Calculated properties

According to PBEsol, GdScO2 [R-3m] (at 12 GPa) has a net spin moment of 1.75 μB/atom.